DFT results

Calculations on the etch step (*Si)3SiBr + HCl(g) → (*Si)2SiBrCl + *SiH (HCl breaking the Si-Si back bond) on bromine-terminated silicon (111) with one Si-Br bond per top-layer atom (1.15 nm² cell) with HSE06-D3(BJ)//r2SCAN+rVV10 (remark: its k-points omit Γ, so the gap may be too wide) yield a calculated HOMO–LUMO gap of the thin slab before the step, including surface states of 1.71 eV, a position of the slab's highest filled level prior to reaction, with the vacuum level set to zero of -6.01 eV, a position of the slab's lowest empty level prior to reaction, with the vacuum level set to zero of -4.29 eV, a calculated HOMO–LUMO gap of the thin slab at the transition state, including surface states of 1.64 eV and a calculated band gap of the thin slab with adsorbed products, including surface states of 1.77 eV. With HSE06-D3(BJ)//r2SCAN+rVV10, we obtain for the etch step (*GeH)(*Si)2SiH + F2(g) → (*Si)2SiHF + *GeHF (F2 breaking the Si-Ge dimer bond) on dimerized Si0.5Ge0.5(100)-(2×1) with all dimer atoms singly capped by hydrogen (at the Si that starts bonded to H at 1.49, Si at 2.35, Si at 2.36 and Ge at 2.46 Å, whose 2.46 Å bond breaks, 1.22 nm² cell) (remark: its k-points omit Γ, so the gap may be too wide; one random arrangement of the alloy) a calculated HOMO–LUMO gap of the thin slab before the step, including surface states of 2.07 eV, a position of the slab's highest filled level prior to reaction, with the vacuum level set to zero of -5.26 eV, a position of the slab's lowest empty level prior to reaction, with the vacuum level set to zero of -3.19 eV, a calculated E_LUMO − E_HOMO of the reacted thin slab (surface states counted, any gas product removed) of 2.09 eV, a slab HOMO energy vs. vacuum after reaction, with any gas-phase product removed of -5.60 eV and a vacuum-aligned lowest unoccupied level of the product slab, free of gaseous products of -3.50 eV. Calculations on the etch step (*N)2(*NH)Si(OH) + H2O(g) + NH3(g) → (*N)(*NH)Si(OH)2 + *NH + NH3(g) (H2O breaking the Si-N back bond (to *N), with NH3 as the proton's relay) on β-Si3N4(0001) surface with 6.0 NH2 groups and 6.0 NH groups per nm² (1.50 nm² cell) with HSE06-D3(BJ)//r2SCAN+rVV10 yield a calculated HOMO–LUMO gap of the thin slab before the step, including surface states of 4.39 eV, a position of the slab's highest filled level prior to reaction, with the vacuum level set to zero of -5.08 eV, a position of the slab's lowest empty level prior to reaction, with the vacuum level set to zero of -0.69 eV, a calculated E_LUMO − E_HOMO of the reacted thin slab (surface states counted, any gas product removed) of 4.12 eV, a slab HOMO energy vs. vacuum after reaction, with any gas-phase product removed of -4.86 eV and a vacuum-aligned lowest unoccupied level of the product slab, free of gaseous products of -0.74 eV. Calculations on the etch step (*O)ZrF3 + HCl(g) → *OH + ZrClF3(g) (HCl breaking the last Zr-O back bond; once the site has reacted with 2 HF; Zr in place of the reacting Si atom; the site also has a dative bond to *OH) on α-cristobalite SiO2(101) with 4.9 single silanols per nm² (1.63 nm² cell) with HSE06-D3(BJ)//r2SCAN+rVV10 yield a calculated HOMO–LUMO gap of the thin slab before the step, including surface states of 7.63 eV, a position of the slab's highest filled level prior to reaction, with the vacuum level set to zero of -9.45 eV, a position of the slab's lowest empty level prior to reaction, with the vacuum level set to zero of -1.83 eV, a calculated E_LUMO − E_HOMO of the reacted thin slab (surface states counted, any gas product removed) of 7.64 eV, a slab HOMO energy vs. vacuum after reaction, with any gas-phase product removed of -9.08 eV and a vacuum-aligned lowest unoccupied level of the product slab, free of gaseous products of -1.45 eV. Calculations on the etch step (*Ge)GeBr3 → *GeBr + GeBr2(g) (GeBr2 leaving) on hydrogen-terminated germanium (111) with one Ge-H bond per top-layer atom (1.25 nm² cell) with HSE06-D3(BJ)//r2SCAN+rVV10 (remark: its k-points omit Γ, so the gap may be too wide) yield a calculated HOMO–LUMO gap of the thin slab before the step, including surface states of 1.82 eV, a position of the slab's highest filled level prior to reaction, with the vacuum level set to zero of -5.46 eV, a position of the slab's lowest empty level prior to reaction, with the vacuum level set to zero of -3.64 eV, a calculated HOMO–LUMO gap of the thin slab at the transition state, including surface states of 1.20 eV, a calculated E_LUMO − E_HOMO of the reacted thin slab (surface states counted, any gas product removed) of 1.82 eV and a slab HOMO energy vs. vacuum after reaction, with any gas-phase product removed of -5.16 eV. With HSE06-D3(BJ)//r2SCAN+rVV10, we obtain for the etch step *AlCl + Cl2(g) → *AlCl-Cl + Cl (on 1 Al), where Cl is shared with Al (Cl2 splitting its Cl-Cl bond; once the site has reacted with 1 Cl2) on bare AlN(10-10) (0.93 nm² cell) (remark: its electronic state is in doubt; the saddle covers only a later part of the step) a calculated HOMO–LUMO gap of the thin slab at the transition state, including surface states of 1.26 eV. Calculations on the etch step *AlF2 + HF(g) → *AlF2-F + H (on 1 O), where F is shared with Al (HF splitting its H-F bond; once the site has reacted with 2 HF) on pristine α-Al2O3(1-102) (1.22 nm² cell) with r2SCAN+rVV10 (remark: the saddle covers only a later part of the step) yield a calculated HOMO–LUMO gap of the thin slab at the transition state, including surface states of 4.79 eV.